compound; system; method; remark; transition level above valence band of 4H-SiC (0/-1) [eV]
S substituting for C close to the interface between SiO2 and 4H-SiC(11-20); 2.2 Å into the 4H-SiC from interface 1; TASK; "one site in one model; one charge is only metastable; the same calculation in HSE06 missed its lab check"; 3.35